Simulation summary

| Crystal | System | Functional | Remark | ¹¹⁵In quadrupolar coupling constant C_Q [MHz] | Quadrupolar asymmetry parameter ηQ |
|---|---|---|---|---|---|
| InGaZnO4 (amorphous, quench rate = 3 K/ps) | In atom (bonded to 5 O; to 6 O without the defect; 2.42 Å from the defect) at an O vacancy (charge 0; the missing O was bonded to 2 In and 1 Ga; nearest metals Ga at 1.5 Å, In at 1.8 Å, In at 2.4 Å, Zn at 3.2 Å and Zn at 3.2 Å) | r2SCAN meta-GGA | such values missed their lab check, which had only other elements; a learned potential made the glass | 362 | 0.26 |